Simulation summary

Crystal	System	Functional	Remark	Result
slab model of the antipolar orthorhombic Pbca HfO2 (010) surface (free-standing, 6 cation layers)	indexed on a 10.0 × 5.2 × 5.0 Å cell, at -1.5% biaxial strain, bare	PBEsol on r2SCAN+rVV10 geometries	not checked against measurements	E_surf (mean of both faces, relative to the equally strained crystal) 1.90 J/m2; energy with respect to strain-free monoclinic bulk (P21/c) 543.5 meV per cation; E_bulk(parent crystal, same strain) − E_bulk(monoclinic P21/c, unstrained) 61.9 meV per cation; magnitude of the vacuum potential step across the slab 0.00 eV
amorphous SiO2 bearing 4.1 OH groups per square nanometer	Si atom (in C4H11O2Si; bonded to 2 O and C, and to O of the surface) of the adsorbed product of the step O-Si(nPr)(OMe)2* + H2O → O-Si(nPr)(OH)(OMe)* + MeOH (earlier: Si(nPr)(OMe)3 binds at O-H and loses OMe as MeOH), coverage 0.69 per nm²	PBEsol ΔSCF on r2SCAN+rVV10 geometries	not checked against measurements; one small patch, and a learned potential made the glass; the surface is metastable, as it has a lower form; the product may have lower forms	core-level Si 2p3/2 binding-energy shift (relative to Si bonded to 3 O and C in gaseous Si(nPr)(OMe)3) 0.29 eV